## cubic BaSrHf2O6 (Fm-3m, #225), -3.6% biaxial strain in the (001) plane
r²SCAN results
density: 8.402 g/cm³
mean distance to the nearest neighbour: 2.181 Å
shortest distance from Ba to its first shell of neighbours: 2.819 Å
longest distance from Ba to its first shell of neighbours: 2.901 Å
strain normal to the (001) plane: 1.920 %

## Pb2ZrTiO6 (P4mm)
GGA-PBE results
density: 7.559 g/cm³
mean distance to the nearest neighbour: 2.047 Å
lattice constant a: 5.673 Å
shortest distance from Pb to another atom: 2.534 Å

## Ca2HgB2O6 (R-3m)
r²SCAN results
density: 4.852 g/cm³
mean distance to the nearest neighbour: 1.666 Å
lattice constant a: 5.111 Å
lattice constant c: 18.08 Å
mean distance from the Ca site to its 12 nearest neighbours: 2.691 Å

## cubic ZrS2 (Fm-3m, #225)
GGA-PBE results
density: 4.202 g/cm³
mean distance to the nearest neighbour: 2.711 Å
lattice constant a: 6.262 Å
mean distance from the S site to its 4 nearest neighbours: 2.711 Å
experiment: ZrS2 (hexagonal, P-3m1): density = 3.82 g/cm³ (298 K)